Computed values

At the r²SCAN+rVV10 level, the etch step *NH2 + *NH → *N + NH3(g) (NH3 forming from NH2 and a neighbouring NH; once the site has reacted with 3 HCl) on bare GaN(10-10) (0.99 nm² cell) (remark: charges from the smooth valence density) shows a Bader charge of the reacting H atom at the transition state of 0.46 e.
According to ωB97X-D3(BJ), the homogeneous gas-phase silylation step InCl3 + SiH2Cl2 → In(SiHCl2)Cl2 + HCl has a reaction entropy at 298 K and 1 bar of -2.5 J/(mol K) and a zero-point contribution to the reaction enthalpy of -5.4 kJ/mol.
At the DD-r²SCAN level, Ta on Si's site in beta-Si3N4 [P63/m] (net spin 1 μB at charge 0 and 0 μB at charge -1) (remark: the spin is unsure; a lower electronic state was found; such barriers missed their lab check, and real ones can be far lower) shows a classical capture barrier from the configuration-coordinate curves (electron capture at charge 0) of 0.42 eV and a Marcus capture barrier (electron capture at charge 0) of 0.14 eV.
According to r²SCAN + SOC + Boltzmann transport with a constant relaxation time, α-Zr [P63/mmc, No. 194] (r2SCAN structure) (remark: the same calculation in r2SCAN missed its lab check on Hall coefficients for a constant mean free path) has an ordinary weak-field Hall coefficient at 295 K (negative if electron-like) (field along a) of -1.79 ×10⁻¹⁰ m³/C, an ordinary weak-field Hall coefficient at 295 K (negative if electron-like) (field along c) of 3.00 ×10⁻¹⁰ m³/C and an ordinary weak-field Hall coefficient at 295 K (negative if electron-like) (averaged over directions) of -0.197 ×10⁻¹⁰ m³/C.
According to ωB97M(2)//PBE0-D3(BJ), the gas-phase reaction ZrI4 + NH3 → ZrI3(NH2) + HI (remark: not checked against measurements) has a reaction enthalpy at 298 K of 73.3 kJ/mol.
At the r²SCAN-D4//PBE0-D3(BJ) level, the gas-phase reaction Bi(NEtMe)3 + H2O → Bi(NEtMe)2(OH) + HNEtMe (remark: not checked against measurements; the barrier from the reactants' complex may be much higher) shows an activation enthalpy at 298 K (one step, from separated reactants) of -13.6 kJ/mol.
At the r²SCAN-D4//ωB97X-D3(BJ) level, gaseous TaCl4(OMe) (name: tetrachloro(methoxo)tantalum) (remark: not checked against measurements) shows a vertical ionization energy of 10.18 eV, an adiabatic ionization energy of 9.60 eV, a vertical electron affinity of 1.11 eV, an adiabatic electron affinity of 1.88 eV and an anion vertical detachment energy of 2.16 eV.
According to optB88-vdW//rev-vdW-DF2, the reaction Al(CH3)2Cl* → Al(CH3)Cl* + CH3* on Al/Ni-terminated NiAl(110) (remark: this method puts whole depositions too far uphill) has a reaction energy (each species adsorbed separately) of 0.18 eV.
At the r2SCAN meta-GGA level, the twin boundary on (21-33) in WC-type MoP (remark: not checked against measurements) shows a work of separation of 2.75 J/m².
According to r²SCAN on HSE06 geometries, the V_Si-H_i associate in quartz (SiO2) [P3221, No. 154] (charge -2, spin 1/2, about C1 symmetry, nucleus: Si with 5 O at 1.63 to 1.87 Å, 1.64 Å from the atom with the most spin) has a net spin on the atom (in its Voronoi cell) of -0.014 electrons.
At the HSE06 on r²SCAN geometries level, a Zn atom (bonded to 4 O at 1.93 to 2.04 Å) in amorphous 2:1:2 indium-gallium-zinc oxide (defect-free, quenched sample 2) (remark: such values missed their lab check; a learned potential made the glass) shows a quadrupole coupling C_Q of ⁶⁷Zn of 15.4 MHz.
At the r2SCAN meta-GGA level, the point defect Si_Ge in Ge (at the measured lattice, charge 0, Td symmetry, local vibrational mode: the only one, 3-fold degenerate) shows an isotope shift of the harmonic wavenumber (³⁰Si in place of ²⁸Si at the defect's Si) of -10.2 cm-1.
At the PBEsol ΔSCF on r²SCAN+rVV10 geometries level, a surface Ru atom (bonded to 6 Al and 4 Ru, and to O of the adsorbate; level with the adsorbate-free surface's top heavy atom) beside intact adsorbed acetic acid on bare RuAl(110) (coverage 1.00 per nm²) (remark: its lab check passed, but had no case like this) shows a core-level Ru 3d5/2 binding-energy shift (relative to the substrate's own line) of -0.01 eV.
At the rev-vdW-DF2 level, an ordered monolayer of the thiol C11H25NS (R-SH → RS* + ½ H2, R = 11-aminoundecyl) on clean Ru(0001) (3.97 molecules per nm², 1 per cell) (remark: this kind of calculation missed its lab check) shows a monolayer thickness (from the uncoated surface's top atom to the molecules', not counting H) of 12.5 Å.
At the DFT (PBEsol) level, wurtzite AlN with 41.7% Er on the cation sublattice (stress-free, one quasi-random Al28Er20N48 cell) shows a static permittivity perpendicular to c (at fixed strain) of 10.77 and a static permittivity along c (at fixed strain) of 13.98.
According to ωB97M-V//ωB97X-D3(BJ), gaseous RuOI (name: iodooxoruthenium) (remark: not checked against measurements; probably a little low, as the bonds to iodine come out too short) has an anion vertical detachment energy of 3.09 eV.
According to r2SCAN meta-GGA, the asymmetric 27.8° grain boundary (2 -8 7)/(-10 4 1) (Σ13) in bcc Mo (remark: not checked against measurements) has a grain boundary energy of 2.17 J/m².
According to RPBE//r²SCAN+rVV10, the etch step *ReBr + *Br → ReBr2(g) (the Re is an adatom, and takes Br from the terrace) on Re(0001) with 3.8 Br per nm² on its terrace (1.05 nm² cell) (remark: not checked against measurements; a higher saddle may lie on the way) has an activation barrier of 0.39 eV and a reverse barrier (from the adsorbed products) of 0.09 eV.
According to B2GP-PLYP-D3(BJ)//ωB97X-D3(BJ), the gas-phase dissociative ionization e⁻ + AlMe(OiPr) → AlMe⁺ + OiPr + 2 e⁻ (remark: not checked against measurements) has a thermochemical threshold energy at 0 K of 11.19 eV.
At the ωB97M-V//ωB97X-D3(BJ) level, the gas-phase dissociation CF3CH=CHCF3⁺ → CF3CHCCF3⁺ + H (parent molecule: (E)-1,1,1,4,4,4-hexafluoro-2-butene) (remark: not checked against measurements) shows a dissociation energy at 0 K of 3.16 eV.
At the r²SCAN+rVV10 level, adsorbed SiH4 on bare Cu(110) (coverage 0.93 per nm², intact) (remark: this method missed its lab check; at best metastable, as a reacted form is lower in r2SCAN+rVV10) shows an adsorption energy (negative if bound) of -1.00 eV.
According to r²SCAN with HSE06 band edges, the point defect Si_i in α-Ga2O3 (in the growth that favours it most, with chemical potentials relative to the elements of -2.39 eV for Si) (remark: a lower state may be missing; not checked against measurements) has a formation energy with Fermi level at valence band top (charge +2) of -1.33 eV.
According to LAK on r²SCAN geometries, an O atom (neighbours Zn at 1.99 Å (which has 5 O), In at 2.15 Å (6 O), In at 2.16 Å (5 O); 3.19 Å from the defect) at an O vacancy holding one H (charge 0; as H on metal; the missing O was bonded to 1 In, 1 Ga and 2 Zn; nearest metals In at 2.0 Å, In at 2.0 Å, Zn at 2.1 Å, Ga at 2.6 Å and Zn at 3.3 Å) in amorphous In-Ga-Zn oxide (In:Ga:Zn = 1:1:2) (remark: not checked against measurements; a learned potential made the glass; it may ionize in a larger cell; this form is never the stable one in HSE06) has an isotropic ¹⁷O hyperfine coupling of -45.6 MHz, a principal ¹⁷O hyperfine value (smallest in size) of -38.4 MHz, a principal ¹⁷O hyperfine value (middle in size) of -38.6 MHz and a principal ¹⁷O hyperfine value (largest in size) of -59.7 MHz.
According to r²SCAN+rVV10//rev-vdW-DF2, CCHCHCHCHO(ads) → CCHCHCHCO(ads) + H(ads) on the Ni(111) surface (remark: not checked against measurements) has a reaction energy (each species adsorbed separately) of -0.20 eV.
At the r2SCAN meta-GGA level, a Ga atom (bonded to 5 O; 3.48 Å from the defect) at an O vacancy holding one H (charge +1; as H on metal; the missing O was bonded to 2 In and 2 Ga; nearest metals In at 2.2 Å, Ga at 2.4 Å, Ga at 2.4 Å, In at 2.8 Å and Ga at 3.4 Å) in amorphous In-Ga-O with In:Ga = 1:1 (remark: such values missed their lab check; a learned potential made the glass) shows a quadrupole coupling C_Q of ⁷¹Ga of 28.2 MHz and a field-gradient asymmetry η of 0.30.
According to dielectric-dependent range-separated hybrid r²SCAN, Co on Mo's site in free-standing monolayer 2H-MoSe2 (remark: such values missed their lab check) has a transition level above valence band (0/-1) of 1.42 eV, a transition level below conduction band (0/-1) of 1.01 eV and a transition level relative to the vacuum level (0/-1) of -4.56 eV.
At the r²SCAN+rVV10 level, pyridine adsorbed on amorphous HfO2 with 6.7 OH per nm² (coverage 0.84 per nm², intact) (remark: not checked against measurements; one small patch, and a learned potential made the glass) shows an adsorption energy (negative if bound) of -1.37 eV.
According to DD-r²SCAN, N on Si's site in zinc-blende SiGe [F-43m] (an ordered alloy, net spin 0 μB at charge +1 and 1 μB at charge 0) (remark: such values missed their lab check) has a vertical emission energy if radiative (electron capture at charge +1) of 0.61 eV, a vertical photoionization energy (electron release from charge 0) of 0.69 eV, a vertical emission energy if radiative (hole capture at charge 0) of 0.41 eV and a vertical photoionization energy (hole release from charge +1) of 0.49 eV.
At the RPBE//rev-vdW-DF2 level, the reaction Al(C2H5)2(Cp)* → Al(C2H5)(Cp)* + C2H5* on Al/Ir-terminated IrAl(110) shows an activation barrier from the adsorbed reactant of 0.43 eV and an energy of the transition state relative to the gas-phase reactant of -0.74 eV.
At the RPBE + transition-state theory with r²SCAN vibrations level, the Al3Zr(100) surface Zr vacancy (L12, Al/Zr-terminated) (ideal cut, lowest-energy termination) (remark: the same calculation in r2SCAN missed its lab check on pure metals' adatoms; an unusually large prefactor, for which the harmonic approximation is untested) shows a log10 of the defect's own diffusion coefficient in cm²/s at 300 °C of -23.4, a log10 of the surface mass-transport diffusivity δD in cm³/s at 100 °C (stoichiometric crystal) of -51.6, a log10 of the surface mass-transport diffusivity δD in cm³/s at 300 °C (stoichiometric crystal) of -35.8 and a log10 of the surface mass-transport diffusivity δD in cm³/s at 400 °C (stoichiometric crystal) of -31.4.
At the ωB97M-V/SMD//B3LYP-D4 level, the second transition state in the aqueous cleavage of the Si-O bond of Si(CH(CH3)2)(OH)2-OSiH3 (a cluster model of a low-k film or a silane's monolayer) by acid hydrolysis with H3O⁺ (3 further explicit waters, etchant at 1 mol/L, associative path; at this point: Si-O breaks and H transfer) shows a Si-O Wiberg bond order (bond to the leaving group) of 0.27, an intrinsic atomic orbital charge on the central Si of 1.78 e and an intrinsic atomic orbital charge on the leaving O of -0.85 e.
At the ωB97M-V//ωB97X-D3(BJ) level, gaseous ZrF2(OH)2 (name: difluorodihydroxozirconium) (remark: not checked against measurements; the ion is at best metastable) shows an anion vertical detachment energy of 1.16 eV.